- amorphous multicomponent oxide with In, Ga and Zn cations in a mole ratio of 10:1:1, In atom (bonded to 5 O; 2.92 Å from the defect) at an O vacancy holding one H (charge +1; as H on metal; the missing O was bonded to 3 In; nearest metals In at 2.1 Å, In at 2.3 Å, In at 2.4 Å, In at 2.9 Å and Zn at 3.2 Å): LAK on r²SCAN geometries (remark: such values missed their lab check, which had only other elements; a learned potential made the glass) quadrupole coupling C_Q of ¹¹⁵In -192 MHz
- amorphous multicomponent oxide with In, Ga and Zn cations in a mole ratio of 5:1:3, In atom (bonded to 6 O at 2.13 to 2.27 Å) (the higher in coupling of 2 such), no defects, quench #2: r²SCAN with semicore states (remark: such values missed their lab check, which had only other elements; a learned potential made the glass) quadrupole coupling C_Q of ¹¹⁵In 140 MHz
- amorphous ternary oxide containing indium and zinc in a mole ratio of 1 to 1, In atom (bonded to 5 O; to 6 O without the defect; 2.46 Å from the defect) at an O vacancy holding one H (charge -1; as H on metal; the missing O was bonded to 3 In and 1 Zn; nearest metals In at 1.7 Å, In at 2.3 Å, In at 2.5 Å, In at 2.5 Å and Zn at 3.5 Å): HSE06 on r²SCAN geometries (remark: such values missed their lab check, which had only other elements; a learned potential made the glass; it may ionize in a larger cell; metals trap two of the electrons, and in HSE06 such forms are almost never as stable as charge +1) quadrupole coupling C_Q of ¹¹⁵In -173 MHz
- amorphous form of InGaZnO4, In atom (bonded to 6 O; 3.15 Å from the defect) at interstitial H (charge +1; as a hydroxyl; nearest metals Ga at 2.5 Å, In at 2.7 Å, In at 2.8 Å, Ga at 3.1 Å and In at 3.1 Å): LAK on r²SCAN geometries (remark: such values missed their lab check, which had only other elements; a learned potential made the glass) quadrupole coupling C_Q of ¹¹⁵In 141 MHz